V2O3 (C2/c) by r²SCAN+U -> total magnetic moment per atom 0.00 μ_B/atom
Ba2BiTaO6 (C2/m), substitutional potassium on the barium site (K_Ba), growth conditions giving the lowest defect formation energy by r²SCAN with HSE06 band edges (remark: The perfect crystal gains by a distortion that a defect or a carrier set off in another calculation, so it is probably unstable at 0 K, and these numbers are for the undistorted form) -> formation energy for EF in the middle of the band gap -0.88 eV
Rb2AgCl3 (Pnma), (100) surface, ending in Rb over Cl, from the bulk band edges by r²SCAN+rVV10 -> EA 2.15 eV
Ba3MgGeN4 (Pnna), (001) surface, ending in 3 Ba over 2 N by r²SCAN -> depth of empty surface states below the conduction band minimum 0.76 eV, mean of the two principal surface stresses (tension positive) 1.2 N/m